First-principles data

At the GGA-PBE level, rock salt yttrium mononitride (+0.8% uniaxial strain along [110]) shows a lowest ω_opt(Γ) (< 0 if imaginary) of 157.2 cm^-1.
At the r²SCAN level, WSiC₂ (P6₃mc) shows a DOS within ~0.2 eV of EF of 0.341 states/eV per atom.